Computed values

At the r2SCAN meta-GGA level, a Ga atom (bonded to 4 O; 3.64 Å from the defect) at an O vacancy holding two H (charge +2; as one H on metal and a hydroxyl; the missing O was bonded to 2 In and 2 Zn; nearest metals In at 1.9 Å, In at 2.1 Å, Zn at 2.4 Å, Zn at 3.1 Å and Ga at 3.6 Å) in a-InGaZnO$_{4}$ (low density, 5.53 g/cc) (remark: not checked against measurements; a learned potential made the glass; without the cell's charged background, about 0.2 eV higher per unit of positive charge; with the core hole its sign may differ) shows an initial-state ΔBE(Ga 1s) vs. the Ga mean in the defect-free film of -0.13 eV and a ΔE$_{B}$(Ga 1s, initial state) with respect to the same site in the defect-free cell of 0.08 eV.